{"compound": "BAl3AsSb3", "space_group": "R3m, #160", "method": "r2SCAN", "lowest zone-center optical phonon frequency (negative if imaginary) [cm⁻¹]": 48.16}
{"compound": "ordered IrGa0.5Al0.5", "space_group": "P4/mmm, #123", "method": "MACE-MPA-0 (machine-learned potential)", "Hill-averaged shear modulus G_H [GPa]": 80.34, "E_Hill [GPa]": 218.1, "C11 [GPa]": 325.5, "C12 [GPa]": 221.1, "C13 [GPa]": 217.7, "C33 [GPa]": 329.1}
{"compound": "BiAg3S4", "space_group": "I-42m, #121", "method": "PET-OMAD-S (machine-learned potential)", "Hill-averaged shear modulus G_H [GPa]": 9.71, "E_Hill [GPa]": 27.64, "C11 [GPa]": 66.62, "C12 [GPa]": 56.80, "C13 [GPa]": 56.17, "C33 [GPa]": 66.73}
{"compound": "ordered Ge0.5Si0.5C", "space_group": "R3m, #160", "system": "at p = 10 GPa", "method": "PBEsol on HSE06 bands + spin-orbit coupling", "remark": "doubtful", "300 K electron mobility averaged over x, y and z [cm2/V·s]": 997.5, "ab-plane electron mobility μ_e at T = 300 K [cm2/V·s]": 884.4, "μ_e along c at 300 K [cm2/V·s]": 1224, "μ_h (300 K, directional average) [cm2/V·s]": 343.8, "in-plane (ab) hole mobility at 300 K [cm2/V·s]": 488.8, "hole mobility parallel to c at T = 300 K [cm2/V·s]": 53.71}
{"compound": "Be3Ba3AsP2H3", "space_group": "R3, #146", "method": "PET-OMAD-S (machine-learned potential)", "compression modulus [GPa]": 60}
{"compound": "ReTiSi", "space_group": "P-62m, #189", "method": "PBEsol+DMFT", "largest paramagnetic-state d-shell local moment at long times [μB]": 0.019, "largest instantaneous d-shell moment m_inst [μB]": 1.576, "quasiparticle mass enhancement": 1.056}
{"compound": "GaLiSSe", "space_group": "I212121, #24", "method": "PBEsol", "directionally averaged hole effective mass (harmonic mean) [m_0]": 0.511, "Hill-averaged shear modulus G_H [GPa]": 19.53, "E_Hill [GPa]": 50.80, "ν (Hill average)": 0.300, "longitudinal wave velocity of the polycrystalline aggregate [km s⁻¹]": 4.322}
{"compound": "Au2Pd3La", "space_group": "P6/mmm, #191", "system": "lattice fixed to that of SrPd3Au2", "method": "PBEsol", "bulk resistivity × MFP, c direction [10⁻¹⁶ Ω m²]": 11.04}
{"compound": "AgCu2Ru", "space_group": "F-43m, #216", "method": "PBEsol", "enthalpy of formation [eV per atom]": 0.53}
{"compound": "Sn7Ge4Si", "space_group": "P3m1, #156", "method": "MACE-MPA-0 (machine-learned potential)", "cell volume per atom [Å³/atom]": 29.7}
{"compound": "In3PSb2", "space_group": "I-4m2", "method": "vdW-DF-cx", "remark": "doubtful: it includes the strain energy of another functional's geometry", "enthalpy of formation [eV per atom]": -0.07}
{"compound": "Zn2In2MgSr", "space_group": "P-3m1, #164", "method": "AM05", "enthalpy of formation [eV per atom]": -0.20}